First-principles data

With r2SCAN+rVV10, we obtain for the reaction Si-N + HBr → Si-Br + H-N of one molecule with one Si-N bond in amorphous Si4O5N2 (at one 1.73 Å bond picked as typical, with the attacked Si bonded to 3 O and 1 N, and the leaving N to 3 Si at angles of 111° and 117° to the bond, at the transition state) (remark: a learned potential made the glass; the highest of 2 saddles; the attacked bond doesn't fully break) a Bader charge of the attacked Si of 3.22 e, a Bader charge of the leaving N of -2.14 e, a Bader charge of the molecule's Br of -0.52 e and a Bader charge of the transferred H of 0.37 e.